DFT results

PET-OMat-S (machine-learned potential) run on HgZnSSe in R3m, (0001) plane strained biaxially by -1.5% finished: strain energy = 3.560 meV/atom, mean in-plane stress σ∥ (positive = tensile) = -1.535 GPa